Compound & Space group & Case & Method & Result \\
\hline
Li$_3$FeN$_2$ (lithium iron nitride) & Ibam & neutral Li vacancy defect, Wyckoff position 8g (0, 0.24, 0.25), Li-rich limit & r²SCAN & energy of formation with atoms fixed at their unrelaxed positions 2.56 eV; change in total magnetic moment 0.9 μ_B \\
perovskite YRuO$_3$ & - & neutral O vacancy defect, Wyckoff position 8d at (0.19, 0.56, 0.68), in the O-rich limit & r²SCAN & energy of formation with atoms fixed at their unrelaxed positions 4.92 eV; change in total magnetic moment 0.0 μ_B \\
MgGa & I41/a & neutral Mg vacancy, Mg-rich & r²SCAN & energy of formation with atoms fixed at their unrelaxed positions 1.05 eV \\
thortveitite-type Sc2Ge2O7 & C2/m & neutral O vacancy, site 2c at 0 0 0.5, O-rich & r²SCAN & energy of formation with atoms fixed at their unrelaxed positions 4.59 eV; change in total magnetic moment 0.0 μ_B \\
Sc$_2$VO$_4$(AsO$_4$) & I$\bar{4}$m2 & neutral Sc vacancy defect, Wyckoff 2c, x = 0, y = 0.5, z = 0.25, scandium-rich & r²SCAN & energy of formation with atoms fixed at their unrelaxed positions 17.30 eV; change in total magnetic moment 1 μ_B \\
tetragonal Mo$_5$Si$_3$ & - & neutral Si vacancy defect, Wyckoff position 4a at (0, 0, 0.25), Si-rich limit & r²SCAN & energy of formation with atoms fixed at their unrelaxed positions 2.72 eV; change in total magnetic moment 0.0 μ_B \\
MgZnTeSe & R3m & neutral Se vacancy defect, Se-rich conditions & r²SCAN+rVV10 & energy of formation with atoms fixed at their unrelaxed positions 4.75 eV; change in total magnetic moment 0.0 μ_B \\
LiBC$_4$N$_4$ & P$\bar{4}$3m & neutral N vacancy defect, N-rich conditions & r²SCAN & energy of formation with atoms fixed at their unrelaxed positions 5.91 eV; change in total magnetic moment 1 μ_B \\
CsAuO (cesium gold oxide) & I4/mmm & neutral Cs vacancy defect, Cs-rich conditions & r²SCAN+rVV10 & energy of formation with atoms fixed at their unrelaxed positions 3.73 eV \\
Ag$_2$BeSiTe$_4$ & I$\bar{4}$ & neutral Te vacancy defect, Te-rich conditions & r²SCAN+rVV10 & energy of formation with atoms fixed at their unrelaxed positions 3.36 eV; change in total magnetic moment 0.0 μ_B \\
HfNbO4 & P21/c & neutral Hf vacancy, Hf-rich & r²SCAN & energy of formation with atoms fixed at their unrelaxed positions 8.92 eV; change in total magnetic moment 0.0 μ_B \\
MnCoP (manganese cobalt phosphide) & Pnma & neutral Co vacancy defect, Co-rich conditions & r²SCAN & energy of formation with atoms fixed at their unrelaxed positions 1.40 eV; change in total magnetic moment -0.3 μ_B \\